DFT results

Y$_3$SeS$_2$ in #164 was studied in DFT-PBEsol, where its average DOS within approximately ±0.4 eV of the Fermi level equals 0.465 states/eV per atom.

Within PET-MAD-S 1.6 (machine-learned potential), MgHf$_4$Zn$_5$ in #123 (remark: doubtful: it relaxed to a cell whose proportions differ from the given one's by over 8%; without LO-TO splitting) is found to have a highest-frequency Γ mode without LO–TO splitting of 235 cm-1.

Ga-site Ge (site 1 of 3) in Ga$_3$Al$_4$N$_7$ in #8 (1 in 6) was studied in DFT (LDA) (remark: doubtful: it includes the strain energy of another functional's geometry), where its substitution energy equals 2.32 eV.

Within DFT-PBEsol, AlB2-type PuB$_2$ (remark: not the ground state) is found to have an average DOS within approximately ±0.4 eV of the Fermi level of 1.566 states/eV per atom, a spin polarization P close to the Fermi level of 65.82 % and a maximum site-projected spin moment of 3.649 Bohr magnetons.

Nb2VW in Fm-3m was studied in DFT-r2SCAN, where its computed VBM–CBM gap equals 0.00 eV.

the ZrTa$_2$C (100) surface in #65 (7.2 Å film) was studied in PBEsol+SOC, where its vacuum work function equals 4.40 eV.

Pd-site Cu (next to 4 Mo and 8 Pd) in MgMoPd$_6$ in #123 (1 in 24) was studied in DFT-PBEsol, where its substitution energy equals 0.35 eV.

the AgInSn (110) surface in #216 (11.7 Å film) was studied in DFT-r2SCAN, where its vacuum work function equals 4.29 eV.

Within rev-vdW-DF2, a sheet of 1T-HfSe2 in P-3m1 (4 layers) is found to have an electron affinity of 5.26 eV.

Fe substituting for Rh in NbRhCo2 in P4/mmm (1 in 8) was studied in DFT-PBEsol, where its spin polarization P close to the Fermi level equals -3.46 %, its M$_{tot}$ per cell equals 2.008 Bohr magnetons and its maximum site-projected spin moment equals 1.490 Bohr magnetons.

Bi substituting for Pt in PtTe2 in P-3m1 (1 in 9) was studied in DFT-r2SCAN (remark: doubtful), where its average DOS within approximately ±0.4 eV of the Fermi level equals 0.370 states/eV per atom.

the YScAsTe (11$\bar{2}$0) surface in #160 (6.0 Å film) was studied in DFT-r2SCAN, where its γ$_{surf}$ equals 1.08 J/m2.

the BaMg$_2$As$_2$ (100) surface in #139 (17.2 Å film) was studied in TASK, where its computed VBM–CBM gap equals 1.61 eV.

Ca$_3$Mg$_2$Ag in #123 was studied in DFT (LDA), where its average DOS within approximately ±0.2 eV of the Fermi level equals 0.805 states/eV per atom.

Within DFT (LDA), Ca$_3$Sc$_2$HfAs$_6$ in #12 is found to have an average DOS within approximately ±0.4 eV of the Fermi level of 0.429 states/eV per atom.

S substituting for Se (site 1 of 2) in Ag2Ga2Se3Te in C2 (1 in 12) was studied in DFT-r2SCAN, where its a-axis lattice constant equals 12.65 angstrom, its lattice parameter b equals 6.042 angstrom, its unit-cell edge length c equals 6.147 angstrom, its average distance from the dopant site to its 4 nearest neighbors equals 2.430 angstrom and its relative change in volume per atom equals -0.851 %.

CuTa$_2$O$_6$ in #44 was studied in SevenNet-l3i5+D3(BJ) (machine-learned potential), where its K$_0$ equals 148 GPa.

Zr2Te5S in Pm was studied in r2SCAN+D3(BJ), where its formation energy per atom equals -0.92 eV atom⁻¹.

MoPt2Se4STe in P1 was studied in DFT-HSE06, where its computed VBM–CBM gap equals 0.48 eV.

Within DFT-r2SCAN, Cs$_2$IrFCl$_5$ in #107 is found to have a total magnetic moment per atom of 0.11 μ_B/atom.

Within DFT-PBEsol, neutral V(W) in TiWMo2Si8 in P4/mmm, no. 123 (supercell of 48 atoms) is found to have an average DOS within approximately ±0.4 eV of the Fermi level of 0.275 states/eV per atom.

Co$_6$Pd$_2$Ni in #12 was studied in PET-OMat-S (machine-learned potential), where its formation energy per atom equals 0.04 eV atom⁻¹.

the CaY$_2$Pd (110) surface in #123 (5.0 Å film) was studied in DFT-r2SCAN, where its vacuum work function equals 2.83 eV.

Within MACE-MPA-0+D3(BJ) (machine-learned potential), neutral antisite B on the As sublattice (site 7 of 8) in Ga$_6$AlBAs$_8$ in #6 (32-atom cell, from the pure elements) is found to have a defect formation enthalpy ΔH$_f$ of 2.18 eV.